Simulation summary

HSE06 gives rhombohedral HgZnS2 (No. 160) a theoretical electronic band gap of 1.42 eV.

HSE06 gives orthorhombic BaGa4Te7 (No. 31) a theoretical electronic band gap of 1.82 eV.

HSE06 predicts that orthorhombic GeSi3C4 (No. 26) has a theoretical electronic band gap of 3.12 eV.

B3LYP gives rhombohedral CaGe3Se4 (No. 160) a theoretical electronic band gap of 2.18 eV.

HSE06 predicts that monoclinic Mo3Si4As4Se2S6 (No. 8) has a theoretical electronic band gap of 1.56 eV.

HSE06 gives rhombohedral LuCo4Sn3Sb9 (No. 146) a theoretical electronic band gap of 0.15 eV.

DD-r2SCANH with spin-orbit coupling gives zinc-blende gallium(III) antimonide (No. 216) a theoretical electronic band gap of 0.58 eV. Experimentally, it has a band gap of 0.73 eV (zinc blende, 300 K, direct).

r²SCAN predicts that cubic Nb12RhGe3 (No. 202) has a theoretical electronic band gap of 0.00 eV.

HSE06 predicts that monoclinic Si3As4 (No. 11) has a theoretical electronic band gap of 1.77 eV.

DD-RSH-CAM gives monoclinic scandium sesquioxide a theoretical electronic band gap of 6.43 eV. Experimentally, Sc2O3 (cubic, Ia-3) has a band gap of 6.0 eV.

r²SCAN predicts that hexagonal Os4BeB7 (No. 186) (spin-paired calculation) has a theoretical electronic band gap of 0.00 eV.

DD-RSH-CAM gives tetragonal lithium aluminium oxide (No. 92) a theoretical electronic band gap of 9.14 eV.